Calculated properties

| Formula | Symmetry | System | Functional | Calculated bandgap [eV] |
|---|---|---|---|---|
| Rb₂KAs | P6₃/mmc | biaxially strained by +1% in the (0001) plane, cell otherwise fixed | hybrid DFT (HSE06) | 0.46 |
| Ga₃AlP₂As₂ | Fmm2 | biaxially strained by +1.5% in the (100) plane | PBEsol+D3 | 1.00 |